Computed values

Formula, Symmetry, Method, Polycrystalline shear wave velocity [km/s], Debye temperature from elastic constants [K]
CaAuMnSi2, I-4m2, N12, 2.800, 361.6